A C interstitial defect in NbSi2 (niobium disilicide) [P6222] (under 1 bar each of CH4 and H2, if no compound forms) was studied in PBEsol on rescaled r2SCAN geometries (remark: not checked against measurements), where its log10 of the carbon solubility (atoms per host atom) at 100 °C equals -44.5, its log10 of the carbon solubility (atoms per host atom) at 400 °C equals -22.5 and its log10 of the carbon solubility (atoms per host atom) at 800 °C equals -12.0.
Interstitial C in Ru2Al3 [I4/mmm] (under 1 bar each of CH4 and H2, if no compound forms) was studied in RPBE on rescaled r2SCAN geometries (remark: not checked against measurements), where its log10 of the carbon solubility (atoms per host atom) at 100 °C equals -31.9, its log10 of the carbon solubility (atoms per host atom) at 400 °C equals -15.6 and its log10 of the carbon solubility (atoms per host atom) at 800 °C equals -7.8.